{"compound": "trigonal Cd5PbSe4Te2", "space_group": "P3m1, No. 156", "method": "r2SCAN", "electron effective mass [mₑ]": 0.18}
{"compound": "monoclinic ordered BeZnSe0.5Te1.5", "space_group": "Cm, No. 8", "method": "r2SCAN+D4", "electron effective mass [mₑ]": 0.22}
{"compound": "rhombohedral iron indium fluoride (FeInF6)", "space_group": "R-3, No. 148", "method": "r2SCAN+rVV10", "remark": "not the ground state", "electron effective mass [mₑ]": 4.50}
{"compound": "rhombohedral ordered AlTe0.5Se0.5", "space_group": "R3m, No. 160", "method": "mBEEF", "remark": "doubtful", "electron effective mass [mₑ]": 0.47}
{"compound": "triclinic lanthanum lutetium sulfide (LaLu3S8)", "space_group": "P1, No. 1", "method": "HSE06", "electron effective mass [mₑ]": 0.44}
{"compound": "hexagonal cesium lutetium oxide (CsLuO2)", "space_group": "P6_3/mmc, No. 194", "method": "TASK", "electron effective mass [mₑ]": 0.44}
{"compound": "monoclinic B2Al2NAs3", "space_group": "C2, No. 5", "method": "r2SCAN", "electron effective mass [mₑ]": 0.26}
{"compound": "tetragonal LiAgZnSiSe4", "space_group": "I-4, No. 82", "method": "PBEsol", "electron effective mass [mₑ]": 0.17}
{"compound": "rhombohedral calcium mercury bromide (CaHgBr2)", "space_group": "R-3m, No. 166", "method": "WC", "electron effective mass [mₑ]": 0.86}
{"compound": "HgCd5S3Se3", "space_group": "P3m1", "method": "BEEF-vdW", "electron effective mass [mₑ]": 0.05}
{"compound": "monoclinic ordered AgAlSe1.5S0.5", "space_group": "C2, No. 5", "method": "LDA", "electron effective mass [mₑ]": 0.14}
{"compound": "tetragonal CuAl3P2Te2", "space_group": "P-4m2, No. 115", "method": "r2SCAN", "electron effective mass [mₑ]": 0.41}
{"compound": "trigonal potassium lithium magnesium telluride (KLiMgTe2)", "space_group": "P3m1, No. 156", "method": "PBEsol", "electron effective mass [mₑ]": 0.20}
{"compound": "orthorhombic lithium magnesium chloride (Li2MgCl4)", "space_group": "Cmmm, No. 65", "method": "SCAN+rVV10", "electron effective mass [mₑ]": 0.40}
{"compound": "monoclinic Al3InGa2As2P4", "space_group": "C2, No. 5", "method": "PBEsol", "electron effective mass [mₑ]": 0.35}
{"compound": "Li2Ga2SeSTe2", "space_group": "P1", "method": "TASK", "remark": "doubtful", "electron effective mass [mₑ]": 0.69}
{"compound": "Sc2Ge2S7", "space_group": "C2/m", "method": "r2SCAN", "electron effective mass [mₑ]": 0.29}
{"compound": "tetragonal Fr2K2OCl2", "space_group": "I4/mmm, No. 139", "method": "optPBE-vdW", "electron effective mass [mₑ]": 0.35}
{"compound": "tetragonal cesium beryllium arsenide (CsBe4As3)", "space_group": "P4/mmm, No. 123", "method": "PBEsol", "electron effective mass [mₑ]": 0.35}
{"compound": "Ag2ZnSnS3Se", "space_group": "Cm", "method": "r2SCAN", "electron effective mass [mₑ]": 0.12}
{"compound": "trigonal barium hafnium lead oxide (Ba3Hf2PbO9)", "space_group": "P-3m1, No. 164", "method": "r2SCAN", "remark": "doubtful", "electron effective mass [mₑ]": 0.65}
{"compound": "monoclinic strontium magnesium oxide (SrMg4O5)", "space_group": "C2/m, No. 12", "method": "LDA", "electron effective mass [mₑ]": 0.36}
{"compound": "K3Sc3Se2STe3", "space_group": "Cm", "method": "TM", "remark": "doubtful", "electron effective mass [mₑ]": 0.63}
{"compound": "BaCaAg4S4", "space_group": "C2/m", "method": "PBEsol", "electron effective mass [mₑ]": 0.15}
{"compound": "orthorhombic OsPSb", "space_group": "Pmn2_1, No. 31", "method": "r2SCAN", "electron effective mass [mₑ]": 0.63}
{"compound": "monoclinic ordered HgMo0.5W0.5O4", "space_group": "C2, No. 5", "method": "TASK", "electron effective mass [mₑ]": 0.86}
{"compound": "tetragonal cadmium hafnium nitride (CdHfN2)", "space_group": "I4_1/amd, No. 141", "method": "r2SCAN", "electron effective mass [mₑ]": 0.23}
{"compound": "trigonal strontium calcium selenide (Sr2CaSe3)", "space_group": "P-3m1, No. 164", "method": "PBEsol", "electron effective mass [mₑ]": 0.37}
{"compound": "tetragonal ordered AlAs0.8Sb0.2", "space_group": "I-4, No. 82", "method": "r2SCAN", "remark": "doubtful", "electron effective mass [mₑ]": 0.32}
{"compound": "tetragonal lutetium indium vanadium oxide (LuInV2O8)", "space_group": "I-4, No. 82", "method": "r2SCAN+D3(BJ)-ATM", "remark": "doubtful", "electron effective mass [mₑ]": 1.53}
{"compound": "orthorhombic Cd7S4Te2Se", "space_group": "Imm2, No. 44", "method": "r2SCAN", "electron effective mass [mₑ]": 0.12}
{"compound": "Ca2PbSnO6", "space_group": "P21/c", "method": "r2SCAN+rVV10", "electron effective mass [mₑ]": 0.47}